According to PBE+D3(BJ), an isolated sheet of trigonal PtSSe [No. 164] (4-layer-thick film) has an avg. NN distance r<sub>NN</sub> of 2.445 Å, a separation of the outermost nuclei along the surface normal of 16.90 Å and an average interlayer spacing of 4.772 Å. At the GGA-PBEsol level, the (1 1 0) surface plane of orthorhombic NiCu<sub>2</sub> intermetallic [No. 71] (10.2 Å thick film) shows an avg. NN distance r<sub>NN</sub> of 2.459 Å, a slab thickness between the outermost nuclei of 8.183 Å and a minimum nearest-neighbour distance of 2.419 Å. According to GGA-PBEsol, the (0001) surface plane of hcp Pd (9.1 Å thick film) has an avg. NN distance r<sub>NN</sub> of 2.725 Å, a slab thickness between the outermost nuclei of 6.816 Å and a minimum nearest-neighbour distance of 2.725 Å. At the GGA-PBE level, the (1 1 0) surface plane of tetragonal TiTaNbC<sub>3</sub> (titanium tantalum niobium carbide) [No. 107] (8.9 Å thick film) shows an avg. NN distance r<sub>NN</sub> of 2.121 Å, a slab thickness between the outermost nuclei of 6.749 Å and a minimum nearest-neighbour distance of 2.045 Å. At the GGA-PBE level, the (11-20) surface plane of 3R-CuInO<sub>2</sub> (10.1 Å thick film) shows an avg. NN distance r<sub>NN</sub> of 1.925 Å, a slab thickness between the outermost nuclei of 8.423 Å and a minimum nearest-neighbour distance of 1.832 Å. At the GGA-PBEsol level, a (001) thin film of Na<sub>3</sub>PS<sub>4</sub> (approximately 14 Å thick, indexed in the ordered unit cell, with Te on the outermost S sites) shows an avg. NN distance r<sub>NN</sub> of 2.396 Å, a separation of the outermost nuclei along the surface normal of 13.72 Å and a separation between a replacement atom and the closest atom in the rest of the thin film of 2.459 Å. According to GGA-PBE, a (0001) thin film of Cu (~13 Å thick, outermost Cu replaced by Pd) has an avg. NN distance r<sub>NN</sub> of 2.567 Å, a separation of the outermost nuclei along the surface normal of 10.70 Å and a separation between a replacement atom and the closest atom in the rest of the thin film of 2.670 Å. At the GGA-PBE level, the (1 0 0) surface plane of orthorhombic ordered TiSe<sub>0.5</sub>S<sub>0.5</sub> [No. 44] (10.0 Å thick film) shows an avg. NN distance r<sub>NN</sub> of 2.487 Å, a slab thickness between the outermost nuclei of 9.118 Å and a minimum nearest-neighbour distance of 2.411 Å.